Relaxed structures from a DFT study of interstitial Al at the 1/2⟨110⟩ edge dislocation in Al (Fm-3m)

They can include metastable forms and reference structures, such as a clean host or a free molecule. Learned potentials proposed many of the starting structures, and made any amorphous part.

The defect in the dipole's cell (Al745), relaxed in PBEsol with the first 506 atoms held:
745
Lattice="44.2214 0 0 0.0733 27.8419 2.4589 0 0 9.8355" pbc="T T T"
Al 5.705 1.381 0.748
Al 17.616 1.38 0.744
Al 8.663 1.494 0.717
Al 11.652 1.538 0.703
Al 14.649 1.497 0.713
Al 23.516 1.069 0.798
Al 44.054 1.094 0.795
Al 2.763 1.239 0.775
Al 20.571 1.227 0.774
Al 29.549 7.71 0.784
Al 32.38 7.662 0.786
Al 35.214 7.672 0.785
Al 38.047 7.735 0.78
Al 26.724 7.805 0.781
Al 40.875 7.838 0.775
Al 23.913 7.932 0.781
Al 43.688 7.966 0.775
Al 2.254 8.104 0.787
Al 21.132 8.079 0.795
Al 18.395 8.247 0.841
Al 4.997 8.258 0.827
Al 7.69 8.405 0.917
Al 15.707 8.394 0.939
Al 10.361 8.413 1.019
Al 13.035 8.398 1.031
Al 7.086 3.719 1.524
Al 16.238 3.718 1.517
Al 10.112 3.793 1.476
Al 13.195 3.79 1.47
Al 39.597 3.172 1.621
Al 25.085 3.265 1.61
Al 42.499 3.298 1.605
Al 1.188 3.435 1.587
Al 22.164 3.411 1.589
Al 4.118 3.578 1.564
Al 19.221 3.568 1.561
Al 30.992 10.008 1.591
Al 33.796 9.988 1.591
Al 36.602 10.023 1.591
Al 28.193 10.083 1.593
Al 39.405 10.11 1.591
Al 25.406 10.202 1.598
Al 42.198 10.234 1.595
Al 0.751 10.38 1.605
Al 22.637 10.352 1.61
Al 3.505 10.539 1.625
Al 19.889 10.521 1.634
Al 0.529 17.454 1.637
Al 3.306 17.599 1.646
Al 20.097 17.596 1.641
Al 6.101 17.719 1.649
Al 17.312 17.719 1.646
Al 8.904 17.8 1.65
Al 11.71 17.828 1.65
Al 14.514 17.8 1.649
Al 6.241 10.697 1.658
Al 17.155 10.689 1.668
Al 8.977 10.79 1.696
Al 11.7 10.8 1.716
Al 14.421 10.78 1.704
Al 11.655 6.036 2.095
Al 8.524 6.027 2.199
Al 14.783 6.018 2.173
Al 5.454 5.922 2.335
Al 17.883 5.912 2.322
Al 32.364 5.342 2.441
Al 29.497 5.393 2.436
Al 35.23 5.352 2.439
Al 38.097 5.42 2.431
Al 26.625 5.492 2.425
Al 40.967 5.527 2.42
Al 23.745 5.62 2.411
Al 43.842 5.652 2.407
Al 2.512 5.784 2.388
Al 20.845 5.761 2.386
Al 40.745 12.508 2.413
Al 24.095 12.63 2.425
Al 43.51 12.657 2.426
Al 2.047 12.819 2.445
Al 21.346 12.799 2.448
Al 1.468 26.739 2.443
Al 22.008 26.727 2.445
Al 4.394 26.88 2.424
Al 19.069 26.879 2.423
Al 7.321 27.003 2.404
Al 16.133 27.007 2.401
Al 4.802 12.976 2.467
Al 18.598 12.964 2.473
Al 7.563 13.094 2.491
Al 10.326 13.146 2.512
Al 13.083 13.143 2.515
Al 15.841 13.085 2.497
Al 1.818 19.867 2.466
Al 21.592 19.866 2.459
Al 4.633 19.992 2.464
Al 18.784 19.995 2.46
Al 7.463 20.091 2.46
Al 10.297 20.148 2.455
Al 13.13 20.15 2.454
Al 15.961 20.096 2.456
Al 22.045 1.147 3.245
Al 1.297 1.166 3.244
Al 4.233 1.311 3.221
Al 19.095 1.305 3.219
Al 7.181 1.444 3.191
Al 16.135 1.446 3.186
Al 10.153 1.526 3.166
Al 13.155 1.528 3.164
Al 30.964 7.679 3.245
Al 33.797 7.66 3.245
Al 36.631 7.697 3.241
Al 28.135 7.753 3.241
Al 39.463 7.782 3.236
Al 25.316 7.866 3.239
Al 42.284 7.9 3.233
Al 0.865 8.034 3.237
Al 22.517 8.003 3.244
Al 42.591 1.023 3.263
Al 3.632 8.179 3.261
Al 19.757 8.16 3.271
Al 6.349 8.34 3.325
Al 17.047 8.333 3.343
Al 0.611 15.098 3.266
Al 22.78 15.08 3.26
Al 20.027 15.244 3.281
Al 3.373 15.255 3.282
Al 6.145 15.385 3.292
Al 17.263 15.379 3.293
Al 8.927 15.467 3.3
Al 11.709 15.494 3.305
Al 14.488 15.464 3.302
Al 3.112 22.243 3.283
Al 20.329 22.245 3.282
Al 5.983 22.359 3.272
Al 8.851 22.444 3.263
Al 14.583 22.448 3.261
Al 17.453 22.364 3.269
Al 11.717 22.477 3.258
Al 9.027 8.428 3.433
Al 11.697 8.394 3.499
Al 14.37 8.41 3.452
Al 11.652 3.796 3.923
Al 2.65 3.506 4.036
Al 20.697 3.488 4.035
Al 17.735 3.647 4
Al 5.596 3.651 4.005
Al 8.59 3.769 3.958
Al 14.726 3.768 3.95
Al 32.394 9.991 4.05
Al 35.199 9.999 4.049
Al 38.005 10.061 4.05
Al 26.541 3.199 4.078
Al 41.047 3.233 4.072
Al 23.627 3.337 4.059
Al 43.952 3.366 4.055
Al 29.592 10.04 4.051
Al 26.798 10.138 4.054
Al 40.803 10.168 4.051
Al 24.019 10.274 4.062
Al 43.587 10.305 4.057
Al 21.261 10.434 4.079
Al 2.13 10.458 4.072
Al 4.874 10.62 4.099
Al 18.521 10.609 4.109
Al 15.787 10.747 4.146
Al 7.609 10.757 4.136
Al 1.915 17.529 4.102
Al 21.483 17.522 4.095
Al 4.702 17.663 4.107
Al 18.706 17.662 4.103
Al 7.502 17.765 4.108
Al 10.307 17.821 4.109
Al 13.113 17.821 4.108
Al 15.914 17.766 4.107
Al 1.567 24.467 4.101
Al 21.895 24.46 4.102
Al 4.472 24.598 4.084
Al 18.979 24.6 4.082
Al 7.372 24.71 4.068
Al 16.072 24.715 4.065
Al 10.271 24.779 4.057
Al 13.17 24.782 4.056
Al 10.341 10.801 4.169
Al 13.059 10.794 4.173
Al 10.096 6.039 4.586
Al 13.213 6.032 4.57
Al 6.968 5.985 4.738
Al 16.353 5.978 4.715
Al 19.376 5.836 4.822
Al 3.973 5.853 4.828
Al 11.724 27.094 4.846
Al 33.797 5.339 4.899
Al 28.062 5.438 4.89
Al 30.931 5.361 4.898
Al 36.663 5.38 4.894
Al 39.532 5.47 4.885
Al 25.187 5.554 4.878
Al 42.403 5.588 4.873
Al 1.063 5.718 4.858
Al 22.299 5.689 4.859
Al 25.473 12.552 4.875
Al 42.129 12.58 4.878
Al 0.669 12.738 4.894
Al 22.72 12.714 4.894
Al 3.424 12.899 4.914
Al 19.973 12.884 4.919
Al 6.181 13.042 4.938
Al 17.221 13.032 4.944
Al 0.419 19.799 4.922
Al 3.223 19.931 4.925
Al 20.191 19.933 4.919
Al 6.047 20.046 4.921
Al 17.374 20.05 4.917
Al 8.88 20.126 4.916
Al 14.546 20.129 4.914
Al 11.713 20.156 4.913
Al 44.226 26.667 4.911
Al 2.931 26.811 4.892
Al 20.538 26.804 4.893
Al 5.857 26.946 4.872
Al 17.601 26.947 4.871
Al 8.787 27.05 4.854
Al 14.664 27.054 4.852
Al 8.945 13.128 4.961
Al 14.462 13.121 4.967
Al 11.705 13.151 4.976
Al 8.663 1.494 5.635
Al 11.652 1.538 5.621
Al 14.649 1.497 5.631
Al 23.516 1.069 5.716
Al 44.054 1.094 5.713
Al 2.763 1.239 5.692
Al 20.571 1.227 5.692
Al 5.705 1.381 5.666
Al 17.616 1.38 5.662
Al 29.549 7.71 5.702
Al 32.38 7.662 5.704
Al 35.214 7.672 5.702
Al 38.047 7.735 5.698
Al 26.724 7.805 5.698
Al 40.875 7.838 5.693
Al 23.913 7.932 5.698
Al 43.688 7.966 5.693
Al 2.254 8.104 5.704
Al 21.132 8.079 5.712
Al 4.997 8.258 5.745
Al 43.454 15.017 5.716
Al 1.99 15.178 5.734
Al 21.405 15.164 5.73
Al 4.758 15.325 5.746
Al 18.647 15.317 5.747
Al 1.674 22.179 5.749
Al 21.772 22.178 5.749
Al 4.548 22.304 5.736
Al 18.89 22.308 5.734
Al 7.418 22.407 5.726
Al 16.018 22.412 5.723
Al 10.284 22.468 5.719
Al 13.15 22.47 5.718
Al 18.395 8.247 5.759
Al 7.69 8.405 5.835
Al 7.536 15.433 5.756
Al 15.876 15.428 5.757
Al 10.318 15.488 5.762
Al 13.099 15.486 5.763
Al 10.361 8.413 5.937
Al 13.035 8.397 5.948
Al 15.707 8.394 5.856
Al 7.086 3.719 6.442
Al 16.238 3.718 6.435
Al 10.112 3.792 6.393
Al 13.195 3.789 6.388
Al 39.597 3.172 6.539
Al 25.085 3.265 6.528
Al 42.499 3.298 6.522
Al 1.188 3.435 6.505
Al 22.164 3.411 6.507
Al 4.118 3.578 6.481
Al 19.221 3.568 6.479
Al 30.992 10.008 6.509
Al 33.796 9.988 6.508
Al 36.602 10.023 6.508
Al 28.193 10.083 6.511
Al 39.405 10.11 6.509
Al 25.406 10.202 6.516
Al 42.198 10.234 6.512
Al 0.751 10.38 6.522
Al 22.637 10.352 6.528
Al 3.505 10.539 6.543
Al 20.435 24.532 6.55
Al 5.922 24.658 6.534
Al 17.525 24.662 6.532
Al 8.822 24.752 6.52
Al 11.72 24.79 6.514
Al 14.621 24.756 6.518
Al 19.889 10.521 6.552
Al 6.241 10.697 6.576
Al 17.155 10.689 6.586
Al 8.977 10.79 6.614
Al 11.7 10.8 6.634
Al 14.421 10.78 6.622
Al 0.529 17.454 6.555
Al 3.306 17.599 6.564
Al 20.097 17.596 6.559
Al 6.101 17.719 6.567
Al 17.312 17.719 6.564
Al 8.904 17.8 6.567
Al 11.71 17.828 6.567
Al 14.514 17.8 6.566
Al 0.112 24.398 6.568
Al 3.02 24.534 6.551
Al 11.655 6.036 7.013
Al 8.525 6.027 7.116
Al 14.782 6.018 7.09
Al 17.883 5.912 7.24
Al 38.097 5.42 7.349
Al 26.625 5.492 7.343
Al 40.967 5.527 7.338
Al 23.745 5.62 7.328
Al 43.842 5.652 7.325
Al 2.512 5.784 7.306
Al 20.845 5.761 7.304
Al 5.454 5.922 7.253
Al 40.745 12.508 7.331
Al 24.095 12.63 7.343
Al 43.51 12.657 7.344
Al 4.394 26.88 7.342
Al 19.069 26.879 7.341
Al 7.321 27.003 7.321
Al 16.133 27.007 7.319
Al 10.255 27.081 7.307
Al 13.195 27.084 7.307
Al 32.364 5.342 7.358
Al 29.497 5.393 7.354
Al 35.23 5.352 7.356
Al 2.047 12.819 7.362
Al 21.346 12.799 7.365
Al 4.802 12.976 7.385
Al 18.598 12.964 7.391
Al 7.563 13.094 7.408
Al 10.326 13.146 7.43
Al 13.083 13.143 7.433
Al 15.841 13.085 7.415
Al 1.818 19.867 7.383
Al 21.592 19.866 7.376
Al 4.633 19.992 7.382
Al 18.784 19.995 7.377
Al 7.463 20.091 7.377
Al 10.297 20.148 7.373
Al 13.13 20.15 7.372
Al 15.961 20.096 7.374
Al 1.468 26.739 7.361
Al 22.008 26.727 7.363
Al 4.233 1.311 8.139
Al 19.095 1.305 8.136
Al 7.181 1.444 8.108
Al 16.135 1.446 8.104
Al 10.153 1.526 8.083
Al 13.154 1.528 8.081
Al 42.591 1.023 8.18
Al 22.045 1.147 8.163
Al 1.297 1.166 8.161
Al 30.964 7.68 8.162
Al 33.797 7.66 8.162
Al 36.631 7.697 8.159
Al 28.135 7.753 8.158
Al 39.463 7.782 8.153
Al 25.316 7.866 8.156
Al 42.284 7.9 8.15
Al 0.865 8.034 8.155
Al 22.518 8.003 8.161
Al 3.632 8.179 8.178
Al 19.757 8.159 8.188
Al 6.349 8.34 8.242
Al 0.611 15.098 8.184
Al 22.78 15.08 8.178
Al 20.027 15.244 8.198
Al 3.373 15.255 8.199
Al 6.145 15.385 8.21
Al 17.263 15.379 8.211
Al 8.927 15.467 8.218
Al 11.709 15.494 8.223
Al 14.488 15.464 8.22
Al 3.112 22.243 8.201
Al 20.329 22.245 8.2
Al 5.983 22.359 8.19
Al 8.851 22.444 8.18
Al 14.583 22.448 8.178
Al 17.453 22.364 8.187
Al 11.717 22.477 8.176
Al 17.047 8.334 8.26
Al 9.026 8.428 8.35
Al 11.697 8.394 8.416
Al 14.37 8.41 8.369
Al 11.652 3.796 8.841
Al 17.735 3.647 8.917
Al 5.597 3.651 8.922
Al 8.59 3.769 8.875
Al 14.726 3.768 8.867
Al 26.541 3.199 8.996
Al 41.047 3.233 8.989
Al 23.627 3.337 8.976
Al 43.952 3.366 8.972
Al 2.649 3.506 8.953
Al 20.697 3.488 8.953
Al 29.592 10.04 8.968
Al 32.394 9.991 8.967
Al 35.199 9.999 8.967
Al 26.798 10.138 8.971
Al 38.005 10.061 8.967
Al 40.803 10.168 8.969
Al 24.019 10.274 8.979
Al 43.587 10.305 8.975
Al 21.261 10.434 8.996
Al 2.13 10.458 8.99
Al 4.874 10.62 9.017
Al 18.522 10.609 9.026
Al 1.915 17.529 9.019
Al 21.483 17.522 9.012
Al 4.702 17.663 9.024
Al 18.706 17.662 9.021
Al 7.502 17.765 9.025
Al 10.307 17.821 9.026
Al 13.113 17.821 9.025
Al 15.914 17.766 9.024
Al 1.567 24.467 9.018
Al 21.895 24.46 9.019
Al 4.472 24.598 9.001
Al 18.979 24.6 8.999
Al 7.372 24.71 8.985
Al 16.072 24.715 8.983
Al 10.271 24.779 8.975
Al 13.17 24.782 8.974
Al 15.787 10.747 9.063
Al 7.609 10.757 9.053
Al 10.341 10.801 9.086
Al 13.059 10.794 9.09
Al 10.095 6.039 9.503
Al 13.213 6.032 9.488
Al 16.352 5.978 9.631
Al 19.376 5.836 9.739
Al 3.973 5.853 9.745
Al 6.968 5.985 9.654
Al 33.797 5.339 9.816
Al 28.062 5.438 9.807
Al 30.931 5.361 9.815
Al 36.663 5.38 9.811
Al 39.532 5.47 9.802
Al 25.187 5.554 9.795
Al 42.403 5.588 9.79
Al 1.063 5.718 9.775
Al 22.299 5.689 9.777
Al 25.473 12.552 9.792
Al 42.129 12.58 9.795
Al 0.669 12.738 9.811
Al 22.72 12.714 9.812
Al 3.424 12.899 9.832
Al 19.973 12.884 9.837
Al 0.419 19.799 9.839
Al 3.223 19.932 9.842
Al 20.191 19.933 9.836
Al 6.047 20.046 9.838
Al 17.374 20.05 9.834
Al 8.88 20.126 9.833
Al 14.546 20.129 9.831
Al 11.713 20.156 9.83
Al 44.226 26.667 9.828
Al 2.931 26.811 9.81
Al 20.538 26.804 9.81
Al 5.857 26.946 9.79
Al 17.601 26.948 9.788
Al 8.787 27.05 9.771
Al 11.724 27.094 9.764
Al 14.664 27.054 9.77
Al 6.181 13.042 9.855
Al 17.221 13.032 9.861
Al 8.945 13.128 9.878
Al 14.462 13.122 9.884
Al 11.705 13.151 9.893
Al 43.454 15.017 10.633
Al 21.405 15.164 10.648
Al 7.418 22.407 10.643
Al 16.018 22.412 10.64
Al 10.284 22.468 10.636
Al 13.15 22.47 10.635
Al 1.99 15.178 10.651
Al 4.758 15.325 10.664
Al 18.647 15.317 10.664
Al 7.536 15.433 10.673
Al 15.876 15.428 10.674
Al 10.318 15.488 10.68
Al 13.099 15.486 10.681
Al 1.674 22.179 10.666
Al 21.772 22.178 10.667
Al 4.548 22.304 10.654
Al 18.89 22.308 10.651
Al 17.525 24.662 11.449
Al 8.822 24.751 11.437
Al 11.72 24.79 11.431
Al 14.621 24.756 11.435
Al 0.112 24.398 11.485
Al 3.02 24.534 11.468
Al 20.435 24.532 11.468
Al 5.922 24.658 11.452
Al 10.255 27.081 12.225
Al 13.195 27.084 12.224
Al 32.342 0.672 0.846
Al 35.273 0.728 0.834
Al 29.404 0.779 0.83
Al 38.208 0.843 0.817
Al 26.461 0.926 0.811
Al 41.139 0.969 0.809
Al 30.908 3.033 1.635
Al 33.795 3.01 1.637
Al 28.003 3.137 1.624
Al 36.692 3.075 1.627
Al 31.061 16.982 1.587
Al 33.783 16.952 1.585
Al 36.523 17.019 1.593
Al 28.325 17.1 1.598
Al 39.253 17.153 1.611
Al 25.597 17.269 1.616
Al 41.994 17.296 1.626
Al 22.857 17.438 1.631
Al 32.43 19.41 2.338
Al 32.404 12.311 2.407
Al 35.192 12.322 2.408
Al 29.62 12.366 2.409
Al 37.974 12.394 2.411
Al 26.851 12.479 2.413
Al 35.089 19.321 2.362
Al 29.771 19.377 2.381
Al 37.768 19.451 2.413
Al 27.089 19.552 2.426
Al 40.492 19.585 2.443
Al 24.358 19.711 2.45
Al 43.252 19.72 2.46
Al 33.926 26.234 2.497
Al 30.885 26.268 2.5
Al 27.907 26.425 2.472
Al 36.901 26.35 2.478
Al 39.86 26.488 2.469
Al 24.943 26.589 2.46
Al 42.778 26.609 2.46
Al 33.797 14.627 3.221
Al 31.028 14.653 3.222
Al 36.563 14.684 3.228
Al 28.269 14.758 3.23
Al 39.321 14.797 3.241
Al 25.523 14.91 3.245
Al 30.883 0.703 3.291
Al 33.797 0.676 3.294
Al 36.74 0.781 3.282
Al 27.933 0.851 3.277
Al 39.674 0.906 3.273
Al 24.985 1.003 3.264
Al 42.074 14.939 3.253
Al 28.924 21.815 3.284
Al 35.894 21.752 3.273
Al 38.796 21.869 3.275
Al 26.032 21.971 3.284
Al 41.65 21.982 3.283
Al 0.267 22.11 3.289
Al 23.177 22.108 3.285
Al 32.392 21.751 3.781
Al 29.689 17.035 4.047
Al 32.42 16.959 4.026
Al 35.156 16.978 4.043
Al 32.351 3.014 4.095
Al 35.239 3.031 4.089
Al 29.46 3.076 4.086
Al 38.143 3.125 4.082
Al 37.885 17.092 4.058
Al 26.965 17.192 4.063
Al 40.621 17.227 4.076
Al 24.232 17.356 4.081
Al 43.371 17.374 4.091
Al 34.063 23.948 4.147
Al 37.065 24.105 4.143
Al 27.733 24.182 4.134
Al 40.01 24.22 4.119
Al 24.794 24.329 4.114
Al 42.904 24.337 4.11
Al 30.74 23.984 4.156
Al 31.117 19.33 4.808
Al 33.744 19.294 4.792
Al 36.407 19.394 4.849
Al 31.011 12.332 4.868
Al 33.798 12.309 4.867
Al 28.234 12.416 4.87
Al 36.585 12.35 4.869
Al 39.362 12.447 4.871
Al 28.451 19.478 4.868
Al 39.117 19.525 4.886
Al 25.735 19.637 4.897
Al 41.864 19.65 4.909
Al 22.981 19.785 4.913
Al 38.394 26.423 4.932
Al 26.412 26.514 4.925
Al 41.321 26.547 4.922
Al 23.47 26.661 4.913
Al 32.41 26.143 4.969
Al 29.392 26.334 4.956
Al 35.417 26.276 4.965
Al 35.259 0.719 5.739
Al 29.418 0.768 5.735
Al 38.209 0.847 5.735
Al 26.459 0.931 5.73
Al 41.137 0.968 5.727
Al 32.412 14.635 5.676
Al 35.181 14.649 5.682
Al 29.647 14.699 5.684
Al 37.943 14.734 5.692
Al 26.894 14.829 5.695
Al 40.698 14.863 5.704
Al 24.15 14.991 5.711
Al 30.297 21.742 5.708
Al 34.529 21.699 5.692
Al 37.413 21.81 5.696
Al 27.424 21.898 5.718
Al 40.246 21.923 5.73
Al 24.59 22.039 5.736
Al 43.069 22.042 5.743
Al 32.339 0.684 5.751
Al 30.906 3.037 6.549
Al 28.006 3.135 6.538
Al 36.689 3.073 6.542
Al 31.052 16.986 6.495
Al 33.79 16.958 6.492
Al 36.527 17.023 6.505
Al 28.32 17.102 6.511
Al 39.258 17.15 6.525
Al 25.594 17.266 6.531
Al 41.997 17.293 6.542
Al 22.855 17.435 6.547
Al 33.795 3.014 6.551
Al 32.416 23.668 6.635
Al 29.22 24.084 6.645
Al 38.553 24.156 6.592
Al 26.25 24.254 6.583
Al 41.462 24.278 6.575
Al 23.339 24.399 6.566
Al 35.567 24.017 6.673
Al 32.404 12.311 7.325
Al 35.193 12.322 7.327
Al 29.62 12.367 7.327
Al 37.975 12.393 7.328
Al 26.85 12.478 7.331
Al 32.434 19.317 7.26
Al 35.098 19.316 7.292
Al 29.764 19.374 7.306
Al 37.788 19.439 7.322
Al 27.071 19.542 7.336
Al 40.507 19.576 7.356
Al 24.347 19.702 7.362
Al 43.258 19.717 7.375
Al 30.93 26.213 7.399
Al 33.878 26.184 7.407
Al 27.892 26.435 7.396
Al 36.915 26.358 7.401
Al 39.859 26.487 7.387
Al 24.943 26.59 7.378
Al 42.777 26.61 7.376
Al 33.796 14.63 8.137
Al 31.028 14.656 8.138
Al 36.566 14.682 8.146
Al 28.267 14.755 8.148
Al 30.873 0.73 8.213
Al 33.805 0.702 8.214
Al 36.743 0.791 8.199
Al 27.93 0.859 8.194
Al 39.676 0.909 8.192
Al 24.983 1.005 8.182
Al 39.323 14.794 8.157
Al 25.521 14.908 8.161
Al 42.076 14.935 8.17
Al 36.277 21.694 8.169
Al 28.611 21.787 8.193
Al 38.941 21.851 8.196
Al 25.92 21.963 8.205
Al 41.692 21.98 8.207
Al 0.278 22.111 8.207
Al 23.151 22.107 8.21
Al 31.184 21.58 8.265
Al 33.715 21.55 8.274
Al 32.422 16.955 8.942
Al 32.351 3.013 9.016
Al 35.242 3.037 9.009
Al 29.456 3.082 9.006
Al 38.144 3.126 9
Al 29.686 17.025 8.962
Al 35.16 16.969 8.956
Al 37.888 17.086 8.976
Al 26.963 17.188 8.983
Al 40.622 17.223 8.995
Al 24.231 17.353 9
Al 43.371 17.374 9.01
Al 40.017 24.228 9.043
Al 24.788 24.337 9.037
Al 42.907 24.34 9.03
Al 37.079 24.113 9.08
Al 27.717 24.194 9.07
Al 30.77 24.045 9.16
Al 33.974 24.024 9.193
Al 31.011 12.331 9.785
Al 33.799 12.308 9.784
Al 36.584 12.349 9.786
Al 28.234 12.415 9.787
Al 39.361 12.447 9.789
Al 31.099 19.284 9.773
Al 33.771 19.255 9.77
Al 36.438 19.37 9.775
Al 28.429 19.463 9.788
Al 39.138 19.51 9.81
Al 25.719 19.628 9.818
Al 41.872 19.65 9.832
Al 22.976 19.785 9.835
Al 41.321 26.55 9.84
Al 23.468 26.664 9.831
Al 32.395 26.239 9.892
Al 35.42 26.302 9.866
Al 29.387 26.359 9.864
Al 38.393 26.431 9.858
Al 26.411 26.522 9.852
Al 32.412 14.632 10.595
Al 35.179 14.648 10.601
Al 29.649 14.699 10.602
Al 37.943 14.735 10.609
Al 26.895 14.829 10.612
Al 40.698 14.864 10.623
Al 24.151 14.991 10.63
Al 37.345 21.803 10.689
Al 27.486 21.892 10.693
Al 40.22 21.924 10.672
Al 24.613 22.04 10.676
Al 43.064 22.044 10.668
Al 30.811 21.752 11.021
Al 33.932 21.723 11.058
Al 35.564 23.999 11.516
Al 29.241 24.063 11.518
Al 38.547 24.163 11.508
Al 26.259 24.256 11.502
Al 41.456 24.278 11.491
Al 23.343 24.397 11.484
Al 32.381 23.973 11.636
